trigonal silver subfluoride(10-10) slab in #164, film thickness 12.5 Å; LDA; average nearest-neighbor distance 2.335 Å; slab thickness between the outermost nuclei 11.25 Å; minimum distance between any two atoms 2.290 Å
orthorhombic Ti2WMoSi4 in #25, Zr dopant on a Ti site (next to 4 Mo, 6 Si and 2 Ti), 1-in-8 replacement; PBEsol; substitution energy E_sub 0.47 eV
alpha-silicon nitride, O dopant on a N site (site 3 of 4), 1-in-16 replacement; PBE; substitution energy E_sub 0.77 eV
alpha-silver(II) fluoride in #61, 2D sheet, 2L; PBE+D3(BJ); average DOS within approximately ±0.2 eV of the Fermi level 0.542 states/eV per atom
trigonal MgCdHgS3 in #156, neutral S vacancy (next to 3 Cd and 1 Hg), supercell size: 24 atoms; PBEsol; mean outward displacement of first-shell atoms from the defect site -0.287 Å; maximum host-atom displacement 1.348 Å
rock salt silver chloride, Na dopant on an Ag site, 1-in-16 replacement; PBE; cell length a 5.611 Å; mean dopant–neighbour distance over the 6 closest atoms 2.831 Å; change in cell volume per atom 0.282 %
Bi2Te3 in R-3m, sheet, 1 layer; PET-OMAD-S+D3(BJ) (machine-learned potential); formation energy per atom -0.08 eV atom⁻¹
tetragonal tricobalt tetrasulfide in #141; RPBE; average DOS within approximately ±0.4 eV of the Fermi level 0.680 states/eV per atom
YRh2Si2 in I4/mmm, (100) surface, 8.0 Å film; r2SCAN; surface energy γ 2.08 J/m^2
Sb2SSeTe in R3m, sheet, 1 layer; r²SCAN+rVV10 (remark: doubtful); electron affinity χ 4.83 eV
BaSrTiNbO6 in F-43m; PBE; average DOS within approximately ±0.4 eV of the Fermi level 0.208 states/eV per atom
tetragonal Sn3PbSeS3 in #123; r2SCAN (remark: doubtful: it includes the strain energy of another functional's geometry); Pb4SeS3–Sn4SeS3 mixing energy (Pm-3m endmembers as reference) 7.718 meV atom⁻¹
wurtzite boron phosphide(10-10) slab, film thickness 5.5 Å; PBEsol; ionisation energy 5.44 eV
tetragonal LuBi2O4Cl in #123, Br dopant on a Cl site, 1-in-4 replacement; PBE; calculated max. energy gap near E_F 1.483 eV; calculated energy gap between occupied and unoccupied states 1.483 eV
monoclinic NbMoS4 in #8, 2D sheet, 2L; r²SCAN+rVV10; vacuum work function 6.24 eV
AgBiAsI in R3m, (11-20) surface, 8.3 Å film; PBEsol (remark: doubtful: the cells may differ in a second way, such as a distortion that only some of them made, so their differences needn't come from the stated change); electron affinity χ 4.55 eV
TaMoN2 in P-3m1, neutral Mo vacancy, 36-atom cell, from the pure elements; PBE; defect formation energy 0.78 eV
tetragonal Pd3Pt5 in #139; PBEsol; calculated band-gap energy 0.00 eV
half-Heusler HfNiSi(110) slab, film thickness 10.1 Å; PET-OMat-S (machine-learned potential); surface energy γ 2.22 J/m^2
trigonal CdSnPbCl6 in #149; PBEsol; polycrystalline shear wave velocity 1.556 km/s; Debye temperature from elastic constants 172.3 K
1T-hafnium disulfide in #164, 2D sheet, layer count 1; r²SCAN+rVV10 (remark: doubtful: it includes the strain energy of another functional's geometry); formation energy per atom -1.82 eV atom⁻¹
tetragonal SnGeO4 in #109; LDA; calculated lowest direct bandgap 0.629 eV
beta-Ga2O3 in C2/m, (100) surface, 18.2 Å film; HSE06@PBE; calculated lowest direct bandgap 3.656 eV; vs experiment: bulk Ga2O3 (β, C2/m): smallest direct gap = 4.9 eV (ARPES)
tetragonal NaAgSc2Te3Se in #123; MS2; calculated band-gap energy 0.00 eV
cubic MnNi2Al in #225; LDA; magnetic moment per atom 0.98 Bohr magnetons per atom
3R-niobium disulfide, 2D sheet, 3L; rev-vdW-DF2; average DOS within approximately ±0.2 eV of the Fermi level 0.915 states/eV per atom
monoclinic ScInN2 in #12; PBEsol; mean In–neighbor distance (6 nearest neighbors) 2.306 Å
zinc-blende InP in F-43m; PBEsol; directionally averaged hole effective mass (harmonic mean) 0.112 m_e; highest Γ-point phonon frequency of the simulation cell 317.0 cm⁻¹; vs experiment: hole mass = 0.6 m_e (zincblende)
monoclinic PtPdNi2Si4 in #6; LDA (VWN); average DOS within approximately ±0.4 eV of the Fermi level 0.256 states/eV per atom
cubic Mg3ZnO4 in #221; GW (G0W0@PBE); calculated band-gap energy 4.46 eV
Sc2AlN3 in C2/m; HSE06; calculated max. energy gap near E_F 1.484 eV; calculated energy gap between occupied and unoccupied states 1.484 eV
C11b tungsten disilicide(001) slab, film thickness 15.6 Å; BLYP (remark: doubtful: it includes the strain energy of another functional's geometry); surface energy γ 1.66 J/m^2